DFT results

| formula | space group | theory | result |
|---|---|---|---|
| LuCu6Ta7O22 | C2, No. 5 | r2SCAN meta-GGA | calculated energy band gap 1.6 eV |
| La2RhCN2 | Immm, No. 71 | r²SCAN+rVV10 | density 7.43 g/cm³; crystal binding energy relative to isolated atoms 6.09 eV per atom; N(E_F) 0.378 per eV per atom |